DFT results

DD-PBE0 on HSE06 geometries run on corundum (aluminium oxide), Zn_{Al}, charge +1, spin 1, about C3 symmetry, nucleus: O with 4 Al at 1.87 to 1.99 Å, 2.63 Å from the atom with the most spin, mean of 3 alike finished: a_iso(¹⁷O) = -3.51 MHz, uniaxial hyperfine constant b of the oxygen-17 nucleus (A∥ = a + 2b) = -4.55 MHz, e²qQ/h for ¹⁷O = 1.53 MHz, spin density integrated over the atom's Voronoi cell = 0.050 electrons
HSE06 run on HfO2 [Pca21], interstitial O, charge +1, spin 1/2, about C1 symmetry, nucleus: O with 1 O at 1.32 Å and 3 Hf at 2.15 to 2.85 Å, part of the defect, 1.32 Å from the atom with the most spin (remark: this charge is never the stable one; the electron may be partly the host's own) finished: a_iso(¹⁷O) = -31.8 MHz, uniaxial hyperfine constant b of the oxygen-17 nucleus (A∥ = a + 2b) = -64.9 MHz, e²qQ/h for ¹⁷O = -14.5 MHz, asymmetry parameter of the electric-field-gradient (EFG) tensor = 0.64, spin density integrated over the atom's Voronoi cell = 0.353 electrons, site-projected net spin of s character (PAW sphere) = 0.006 electrons
DD-PBE0 on HSE06 geometries run on quartz (silicon dioxide) [P3₂21], V_{O}-Sn_{Si} pair, charge +1, spin 1/2, about C1 symmetry, nucleus: O with 2 Si at 1.62 to 1.63 Å, 3.35 Å from the atom with the most spin (remark: this charge is never the stable one) finished: a_iso(¹⁷O) = -6.30 MHz, uniaxial hyperfine constant b of the oxygen-17 nucleus (A∥ = a + 2b) = -1.27 MHz, e²qQ/h for ¹⁷O = -5.36 MHz, spin density integrated over the atom's Voronoi cell = 0.015 electrons